First-principles data

When an unsupported (001) nanosheet comprising 6 cationic layers of orthorhombic Pca21-Hf₀.₅Zr₀.₅O₂ (slab with 2 HCl taken up per side in a 26 Å² cell, c as the polar axis, Hf planes alternating with Zr planes, positive/negative faces defined as cut) is calculated with LDA on r²SCAN+rVV10 geometries (remark: not checked against measurements; the film left that phase as it relaxed, and what it became depends on the search; rough, as the bare film leaves this phase), the total-energy change on adsorption per HCl added to the pristine slab (negative if stabilizing) is -1.959 eV.

When an unsupported (011) nanosheet comprising 4 cationic layers of orthorhombic Pca21-ZrO₂ (polar c axis, F⁻ adsorption on the positive face and F-for-O substitution on the negative face, 1 of each per 38 Å² surface cell) is calculated with HSE06 on r²SCAN+rVV10 geometries (remark: not checked against measurements; rough, as the bare film leaves this phase), the E(modified film + released H₂O) − E(bare film + consumed HF), per pair of charges added to the faces is -1.616 eV.

When a t-HfO₂ (110) slab in vacuum (P42/nmc, 6 cation layers) (indexed in a 3.6 × 3.6 × 5.2 Å basis, double-sided HF adsorption, 1 per side per 26 Å² cell) is calculated with PBEsol on r²SCAN+rVV10 geometries (remark: not checked against measurements; it may have no barrier to the lower form; the bare film was held to its symmetry; only metastable), the total-energy change on adsorption per HF added to the pristine slab (negative if stabilizing) is -2.305 eV.